First-principles data

## TaFe4Ga (space group F-43m)
r2SCAN meta-GGA results
volume: 12.9 Å3/atom

## rhombohedral Cd4S5Zn (space group No. 160)
r2SCAN meta-GGA results
average QTAIM charge of Cd: 0.93 e
average QTAIM charge of Zn: 0.98 e
average QTAIM charge of S: -0.94 e

## AuCu3-type Tl3Y
r2SCAN meta-GGA results
reflectivity at 450 nm: 65 %
reflectivity at 550 nm: 72 %
reflectivity at 633 nm: 75 %
reflectivity at 650 nm: 75 %

## Rb3Ag2NiBr9 (space group P-3m1)
r2SCAN+U+rVV10 results
rubidium 4p occupation number per atom: 6.0
normalized first moment of the occupied Rb 4p projected density of states about E_F: -9.79 eV
silver 4d occupation number per atom: 9.6
normalized first moment of the occupied Ag 4d projected density of states about E_F: -3.73 eV
nickel 3d occupation number per atom: 8.3
normalized first moment of the occupied Ni 3d projected density of states about E_F: -3.89 eV

## orthorhombic Sr6Zn5 (space group No. 71)
r2SCAN meta-GGA results
volume: 32.0 Å3/atom

## TlCeCuS3 (space group Cmcm)
HSE06 hybrid DFT results
theoretical VBM–CBM gap: 1.51 eV

## orthorhombic AsNb2 (space group No. 62)
r2SCAN meta-GGA results
interband ε_2 at 3 eV: 16
interband ε_2 at 5 eV: 9.9

## BaPt3Ge2 (space group C2/m)
r2SCAN meta-GGA results
distance between the nearest platinum and germanium atoms: 2.48 Å
distance between the nearest barium and germanium atoms: 3.37 Å

## cubic Cs2I6U (space group No. 225)
r2SCAN+U results
volume: 48.9 Å3/atom

## monoclinic KLiS3Ti (space group No. 15)
HSE06 hybrid DFT results
theoretical minimum vertical gap between the valence and conduction bands: 2.04 eV
theoretical fundamental gap including spin–orbit effects: 2.04 eV

## tetragonal Co4CrNi (space group No. 123)
r2SCAN meta-GGA results
volume: 10.8 Å3/atom

## trigonal Bi2Li3Pr (space group No. 164)
r2SCAN meta-GGA results
praseodymium 5d occupation number per atom: 2.0
bismuth 6s occupation number per atom: 1.7
normalized first moment of the occupied Bi 6s projected density of states about E_F: -10.92 eV
bismuth 6p occupation number per atom: 4.3
normalized first moment of the occupied Bi 6p projected density of states about E_F: -2.40 eV

## monoclinic C17H18O3 (space group No. 9)
r2SCAN+rVV10 results
hull distance: 192 meV/atom
E_coh per atom: 4.94 eV per atom
mass per unit volume: 1.37 g/cm3

## monoclinic C4H10ClF2N (space group No. 14)
HSE06 hybrid DFT results
theoretical VBM–CBM gap: 7.25 eV

## PrOs4Sb12 (space group Im-3)
r2SCAN meta-GGA results
average QTAIM charge of Pr: 1.63 e
average QTAIM charge of Os: -0.71 e
average QTAIM charge of Sb: 0.10 e

## monoclinic HI3Rb4 (space group No. 13)
r2SCAN+rVV10 results
principal EFG component V_zz at the H site: 0.011 ×10²¹ V/m²
asymmetry parameter of the electric field gradient at H: 0.13
magnitude of e²qQ/h at the H site: 0.0008 MHz
position of the highest-frequency peak in the hydrogen NQR spectrum: 0.0006 MHz

## monoclinic AsGe2P3Zn2 (space group No. 5)
r2SCAN shifted to the HSE06 gap results
zero-frequency electronic refractive index: 3.22
optical permittivity ε_opt: 10.4
refractive index at 589 nm: 3.82
birefringence Δn at long wavelengths: 0.032
birefringence value (Δn) at λ = 589 nm: 0.079
lowest photon energy with direct absorption coefficient α_dir ≥ 1 μm⁻¹: 2.07 eV

## trigonal BrClGePr2 (space group No. 156)
r2SCAN+rVV10 results
formation energy from the elements: -1.81 eV per atom

## tetragonal CrTa2Ti (space group No. 123)
r2SCAN meta-GGA results
CIE 1976 lightness: 77
a*: 2
b* coordinate in CIELAB colour space: 0.00
CIE 1976 a,b chroma: 2

## tetragonal LaMgSr2 (space group No. 99)
r2SCAN meta-GGA results
formation energy from the elements: 0.00 eV per atom

## SrVP (space group P4/nmm)
r2SCAN+rVV10 results
optical dielectric constant (real part, 633 nm): 4.7
imaginary part of the dielectric function at 633 nm: 12

## orthorhombic CaCu4La2Si4 (space group No. 71)
r2SCAN meta-GGA results
average Bader volume of Ca: 13.9 Å^3
average Bader volume of La: 21.5 Å^3
average Bader volume of Cu: 16.7 Å^3
average Bader volume of Si: 21.5 Å^3

## tetragonal Hf4PdPt (space group No. 123)
r2SCAN meta-GGA results
formation energy from the elements: -0.66 eV per atom

## tetragonal PtTiZr2 (space group No. 123)
r2SCAN meta-GGA results
worst-axis resistivity scaling figure of merit ρ_0 × λ: 17.9 ×10⁻¹⁶ Ω m²